DFT results

an Ag atom occupying an Ti site in amorphous Ti42Si8N50 (averaged over the different sites) was studied in PBEsol on r2SCAN geometries (remark: not checked against measurements; a learned potential made the glass; only 2 sites gave a value; sites were chosen for an easy hop of the host's atom), where its binding energy to a neighbouring Ti vacancy (positive if they attract) equals -0.31 eV.
Within PBEsol on r2SCAN geometries, an Hf atom occupying an Ti site in amorphous TiB2 (averaged over the different sites) (remark: not checked against measurements; a learned potential made the glass; sites were chosen for an easy hop of the host's atom) is found to have a binding energy to a neighbouring Ti vacancy (positive if they attract) of 0.13 eV, a barrier to hop into a neighbouring Ti vacancy of 1.70 eV and an activation energy of the vacancy hop relative to Ti's own (barrier difference less binding) of -0.16 eV.
an Rh atom occupying an Ti site in amorphous Ti47N33O20 (averaged over the different sites) was studied in PBEsol on r2SCAN geometries (remark: not checked against measurements; a learned potential made the glass; some hops don't start from their lowest state; sites were chosen for an easy hop of the host's atom), where its binding energy to a neighbouring Ti vacancy (positive if they attract) equals -0.22 eV and its activation energy of the vacancy hop relative to Ti's own (barrier difference less binding) equals -0.29 eV.
an Zn atom occupying an Ti site in amorphous Ti38B25N37 (averaged over the different sites) was studied in r²SCAN (remark: not checked against measurements; a learned potential made the glass; sites were chosen for an easy hop of the host's atom), where its binding energy to a neighbouring Ti vacancy (positive if they attract) equals 0.30 eV.
Within r²SCAN, an Y atom occupying an Ti site in amorphous Ti38B25N37 (averaged over the different sites) (remark: not checked against measurements; a learned potential made the glass; only 2 sites gave a value; sites were chosen for an easy hop of the host's atom) is found to have a binding energy to a neighbouring Ti vacancy (positive if they attract) of 0.81 eV and an activation energy of the vacancy hop relative to Ti's own (barrier difference less binding) of -1.59 eV.
Cu on Ti's site in amorphous Ti47N33O20 (mean over sites) was studied in r²SCAN (remark: not checked against measurements; a learned potential made the glass; only 1 site gave a value; sites were chosen for an easy hop of the host's atom), where its binding energy to a neighbouring Ti vacancy (positive if they attract) equals -0.28 eV.
Within RPBE on r2SCAN geometries, an Zr atom occupying an Ti site in amorphous TiB2 (averaged over the different sites) (remark: not checked against measurements; a learned potential made the glass; sites were chosen for an easy hop of the host's atom) is found to have a binding energy to a neighbouring Ti vacancy (positive if they attract) of 0.18 eV, a barrier to hop into a neighbouring Ti vacancy of 1.63 eV and an activation energy of the vacancy hop relative to Ti's own (barrier difference less binding) of -0.23 eV.
Within RPBE on r2SCAN geometries, an Zn atom occupying an Ti site in amorphous TiB2 (averaged over the different sites) (remark: not checked against measurements; a learned potential made the glass; some hops differ from the host atom's; sites were chosen for an easy hop of the host's atom) is found to have a binding energy to a neighbouring Ti vacancy (positive if they attract) of 0.11 eV and an activation energy of the vacancy hop relative to Ti's own (barrier difference less binding) of -1.24 eV.
an Sn atom occupying an Ti site in amorphous TiB2 (averaged over the different sites) was studied in PBEsol on r2SCAN geometries (remark: not checked against measurements; a learned potential made the glass; some hops differ from the host atom's; sites were chosen for an easy hop of the host's atom), where its binding energy to a neighbouring Ti vacancy (positive if they attract) equals 0.39 eV.